Simulation summary

CsPtF6 in R-3m, -2% uniaxial strain along [1-100] | DFT (PBEsol) (remark: doubtful: this method may have relaxed the cell to another structure than the given one) | density of states within about 0.2 eV of the Fermi level 1.633 states/eV per atom | energy relative to the unstrained cell 0.899 meV/atom | uniaxial stress, positive in tension -0.551 GPa
Eu2STe in P4/mmm | MACE-MPA-0 (machine-learned potential) (remark: without LO-TO splitting) | highest zone-center phonon 154 cm⁻¹
Sc6TeO12 in R-3 | hybrid DFT (HSE06) | volume 11.4 Å³ per atom
Cu2Ir in Cmcm | MACE-MPA-0 (machine-learned potential) | bulk modulus 188 GPa